Compound  Case  Method  Remark  Product-state length of the new O-Cl bond [Å]
amorphous SiO2 with 4.1 F per nm²  etch step (*O)SiF3 + Cl2(g) → *OCl + SiClF3(g) (Cl2 breaking the last Si-O back bond; once the site has reacted with 2 HF), at a site where one Si atom starts bonded to F at 1.56, F at 1.57, F at 1.57, O at 1.60 Å, 1.45 nm² cell  r2SCAN+rVV10  one patch of a glass that a learned potential made; one site of one small amorphous model; the surface is metastable, as it has a lower form  1.68